Simulation summary

Crystal	Space group	System	Functional	Remark	Direct NMP electron capture cross section, 300 K, charge state +6 [cm²]
monoclinic HfO2	P21/c	S on O's site, on the O site with 3 Hf neighbours at a mean 2.08 Å, net spin 0 μB at charge +6 and 1 μB at charge +5, in a metastable form at charge +5	r²SCAN + one-dimensional multiphonon theory with HSE06 coupling	it has rearranged away from the named sites; the same atoms are lower as another defect; one charge is never the lowest (negative U); an unsure charge correction; the carrier changes its orbital on the way; from an extrapolated curve; other routes probably dominate; such values missed their lab check badly, and real capture can be far faster	1.1e-17